* GeAsSe (space group Pnna), +3% uniaxial strain along [100]: HSE06+D3(BJ) computed bandgap energy 2.2 eV
* Co3Fe2Ni2 (space group Imm2), at 15 GPa: HSE06 computed bandgap energy 0.0 eV
* C22H14N2O2S (space group C2/c), +1.6% biaxial strain in the (100) plane, other dimensions held: r2SCAN+D3(BJ) computed bandgap energy 1.8 eV
* K2FeF5 (space group P4/mmm): HSE06 computed bandgap energy 4.8 eV
* C18H8N4O2 (space group C2/m), +2% uniaxial strain along [100]: DD-PBE0 computed bandgap energy 3.7 eV
* Mn2IrCo2PdGa2 (space group P-4m2): LAK computed bandgap energy 0.0 eV
* Ga2CuGeO5 (space group P3m1): rev-vdW-DF2 computed bandgap energy 0.0 eV
* Fe4Ti3Si (space group Im-3m), at 5 GPa: HSE06 computed bandgap energy 0.0 eV